Calculated properties

We ran HSE06-D3(BJ)//r2SCAN+rVV10 on the reaction SiMe3(NMe2) → SiC5H15N(H)* (in which the surface's O-H bond parts, with what it took from the surface in brackets; SiMe3(NMe2) = (dimethylamino)trimethylsilane) on OH-terminated amorphous Ta2O5 (4.7 OH nm⁻²) (1.27 nm² cell) (remark: not checked against measurements; one patch of a glass that a learned potential made; the slab has a lower form) and found that its reaction energy (from the separated reactants to the adsorbed products) is -1.56 eV. We ran LDA on wurtzite AlN with 16.7% Sc on the cation sublattice ((0001) film at -3% biaxial strain, one quasi-random Al40Sc8N48 cell) (remark: not checked against measurements) and found that its longitudinal sound speed along c at open circuit is 10.38 km/s. When Sc in place of Ga paired with O in place of N at the 180° domain wall on (10-10) in wurtzite GaN (the zigzag inversion boundary IDB*, charge +1, defect at (0.333, 0.667, 0) and (0.333, 0.667, -0.5) of the non-polar parent's cell, one defect per 99 Å² of wall, wall moving held flat) is calculated with r2SCAN+rVV10 (remark: not checked against measurements; uncorrected for its images' field, which can attract the wall), the barrier for the wall to step through the defect (easier direction) is 3.294 eV, the barrier for the wall to step through the defect (harder direction) is 3.370 eV, the highest overall climb for the wall to pass the defect (easier direction) is 3.491 eV and the highest overall climb for the wall to pass the defect (harder direction) is 3.746 eV. We ran HSE on wurtzite AlN alloyed with Zn and V at 33.3% and 16.7% of the cation sites, respectively (stress-free, one quasi-random Al24Zn16V8N48 cell, single domain) (remark: not checked against measurements) and found that its elastic constant C11 is 303 GPa, its elastic constant C12 is 127 GPa, its elastic constant C13 is 104 GPa, its elastic constant C33 is 264 GPa and its elastic constant C44 is 79 GPa. When the aqueous equilibrium [Zn(H2O)6]²⁺ + CH2N5⁻ ⇌ [Zn(CH2N5)(H2O)5]⁺ + H2O (ligand, in any protonation state: 5-aminotetrazolate) is calculated with LC-ωPBE-D3(BJ)/SMD//B3LYP-D4 with no outer waters (remark: the same calculation in ωB97M-V/SMD missed its lab check; the method's mean absolute error on like measurements is 8.8 log units), the log10 of the binding constant at 25 °C is 5.8. We ran PBEsol (partly with r2SCAN force constants) + T-matrix on an Au atom occupying a Ga lattice site in wurtzite gallium mononitride (charge +1, 3 unpaired electrons) (remark: not checked against measurements; the defect's scattering is probably a little low; a weak resonance can come from the cell's size; leaves out scattering by the defect's spin or reorientation; from a small supercell, whose images affect the defect strongly) and found that its resonant phonon-scattering frequency is 2.0 THz. We ran r2SCAN+rVV10 on polar orthorhombic (Pca21) HfO2 with Y on 12.5% of the cation sites and compensating vacancies on 3.12% of the O sites, with the dopants clustered on neighbouring sites (stress-free, Hf28Y4O62 cell) and found that its density is 9.738 g/cm³ and its effective polar phonon frequency is 275 cm-1. When the gas-phase dissociative electron attachment e⁻ + ZrCpMe → ZrCp⁻ + CH3 is calculated with PBE0-D3(BJ)//ωB97X-D3(BJ) (remark: not checked against measurements), the thermochemical threshold energy at 0 K is 2.31 eV. When the Al(C2H5)2Cl* → Al(C2H5)Cl* + C2H5* reaction on aluminum-terminated γ-TiAl(110) is calculated with optB88-vdW//rev-vdW-DF2 (remark: this method puts whole depositions too far uphill), the reaction energy (each species adsorbed separately) is -0.04 eV. When gaseous WSF3 (name: trifluorosulfidotungsten) is calculated with ωB97M-V without VV10//ωB97X-D3(BJ), the dipole moment is 0.38 D. When C at an interstitial site in Al2Sc [#227] is calculated with r²SCAN, the relaxation volume (192-site supercell) is 10.1 Å³ and the distance from the defect atom to the nearest Al atom is 1.97 Å. We ran r2SCAN+rVV10 on a free-standing (001) film of 6 cation layers cut from tetragonal (P42/nmc) HfO2 (indexed on a 3.6 × 3.6 × 5.2 Å cell, with 1 × (3 O replaced by 2 N) on each face per 25 Å² cell) (remark: not checked against measurements; the film left that phase as it relaxed, and what it became depends on the search) and found that its spacing between cation layers 1 and 2 (counted from the surface, mean of both faces) is 2.453 Å, its spacing between cation layers 2 and 3 (counted from the surface, mean of both faces) is 2.583 Å and its spacing between cation layers 3 and 4 (counted from the surface, mean of both faces) is 2.614 Å. When the aqueous cleavage of the Si-N bond of Si(OSiH3)(NH2)2-NHSiH3 (a cluster model of silicon oxynitride) by water (helped by H3PO4) (3 further explicit waters, etchant at 1 mol/L, associative path) is calculated with ωB97M-V/C-PCM//B3LYP-D4 (remark: this method missed its lab check; probably overstates the barrier, as another protonated group would leave first; ωB97M-V's Si-N barriers are far below those from measured etch rates), the Gibbs energy barrier at 25 °C (largest rise from the reactants or any minimum reached first, even off the path) is 96.3 kJ/mol and the log10 of the Eyring rate per bond in s⁻¹ (25 °C, 1 mol/L of etchant) is -4.1. We ran rev-vdW-DF2 on the reaction CH3C* → CH3* + C* on Si-terminated hexagonal MoSi2(10-11) (remark: this method missed its lab check) and found that its activation barrier from the adsorbed reactant is 1.96 eV. We ran RPBE ΔSCF on r2SCAN+rVV10 geometries on a C atom (bonded to N and 2 C; 3.8 Å above the adsorbate-free surface's top heavy atom) of intact adsorbed benzotriazole on clean NiAl(110) (coverage 1.08 per nm²) (remark: not checked against measurements) and found that its core-level C 1s binding-energy shift (relative to C bonded to N and 2 C in gaseous benzotriazole, 1.36, 1.39 and 1.41 Å from its heavy neighbours, after adding the adsorbate-free surface's work function) is -0.75 eV. We ran r2SCAN+rVV10 on non-polar orthorhombic (Pbcn) HfO2 with Zr on 50% of the cation sites, with the dopants filling adjacent cation planes in turn, normal to the polar phase's a axis (stress-free, Hf16Zr16O64 cell) and found that its effective coordination number of Zr is 5.8, its mean bond length of Zr is 2.093 Å, its effective coordination number of Hf is 5.8, its mean bond length of Hf is 2.084 Å, its effective coordination number of O is 2.9 and its mean bond length of O is 2.088 Å. We ran PBEsol + Boltzmann transport with a constant mean free path on Mo2IrB2 [#58] (r2SCAN structure, axes c < a < b) (remark: not checked against measurements) and found that its transverse orbital magnetoresistance Δρ/ρ (averaged over three axes, with field times mean free path at 100 T nm) is 2.9 %, its transverse orbital magnetoresistance Δρ/ρ (averaged over three axes, with field times mean free path at 1000 T nm) is 55 %, its longitudinal orbital magnetoresistance Δρ/ρ (averaged over three axes, with field times mean free path at 100 T nm) is 1.1 % and its longitudinal orbital magnetoresistance Δρ/ρ (averaged over three axes, with field times mean free path at 1000 T nm) is 19 %. We ran HSE06-D3(BJ)//r2SCAN+rVV10 on the reaction O-H* + In(NMe2)3 → O-In(NMe2)2* + HNMe2 (first ligand exchange) on hydroxylated bixbyite In2O3(111), with 3.4 bridging OH per nm² (1.78 nm² cell) (remark: not checked against measurements; the path is probably at a poor site) and found that its reaction energy (from the separated reactants to the separated products) is -2.19 eV, its reaction energy (from the separated reactants to the adsorbed products, before desorption) is -2.99 eV and its desorption energy of the gaseous product is 0.80 eV. We ran harmonic transition-state theory on rev-vdW-DF2 on isomerization of the cyclic adsorbate cyclo[C(CH3)(O)CHCHCHCH]* to ring-opened CH3C(O)CHCHCHCH* on Ir(211) (remark: this method missed its lab check on barriers) and found that its log10 of the forward rate constant in s⁻¹ (200 °C) is 2.5, its log10 of the forward rate constant in s⁻¹ (300 °C) is 4.4, its log10 of the forward rate constant in s⁻¹ (400 °C) is 5.7 and its log10 of the backward rate constant in s⁻¹ (300 °C) is 2.4. When gaseous Fe(acnac)2 (acnac: 4-methylamino-3-penten-2-onato) is calculated with PBE0-D3(BJ), the dipole moment is 2.91 D, the HOMO energy is -5.03 eV, the calculated HOMO-LUMO gap is 4.38 eV, the zero-point energy is 804.4 kJ/mol, the standard entropy at 298 K is 631 J/(mol K) and the harmonic wavenumber of the strongest infrared band is 1569 cm-1. When the etch step (*Si)SiF3 + HCl(g) → *SiH + SiClF3(g) (HCl breaking the last Si-Si back bond; once the site has reacted with 2 HF) on Si(111) with one H on each top Si atom (1.15 nm² cell) is calculated with ωB97M-V//r2SCAN+rVV10 with a CCSD(T) cluster correction (remark: not checked against measurements; other bonds change too; the product probably lies well above its usual form), the reaction energy (from the separated reactants to the separated products) is -0.39 eV. We ran LDA on rescaled PBEsol geometries on the (7 7 -1) face of copper [#225] (unreconstructed, vicinal to (110)) (remark: not checked against measurements) and found that its work function is 4.79 eV. When the aqueous etch step in which H2O cleaves the Ge-Ge bond of Ge(GeH3)(OH)2-GeH3 (cluster model of Ge) with assistance from H3PO4 (3 further explicit waters, etchant at 1 mol/L, direct path with no adduct) is calculated with ωB97M-V/SMD//B3LYP-D4 (remark: this method missed its lab check; ωB97M-V's barriers for Ge and SiGe are far above those from measured etch rates), the Gibbs energy barrier at 25 °C (largest rise from the reactants or any minimum reached first) is 142.9 kJ/mol, the log10 of the Eyring rate per bond in s⁻¹ (25 °C, 1 mol/L of etchant) is -12.2 and the log10 of the second-order Eyring rate constant per bond in L mol⁻¹ s⁻¹ (25 °C, dilute limit) is -12.2. When an isolated Cl adatom on Ta(110) is calculated with transition-state theory on PBEsol with r2SCAN+rVV10's prefactor (remark: the same calculation in r2SCAN+rVV10 missed its lab check on barriers), the rate per path of hopping in the easiest direction (25 °C) is 900000 s⁻¹, the rate per path of hopping in the easiest direction (100 °C) is 1.6e+07 s⁻¹, the rate per path of hopping in the easiest direction (250 °C) is 4.4e+08 s⁻¹ and the rate per path of hopping in the easiest direction (400 °C) is 2.7e+09 s⁻¹.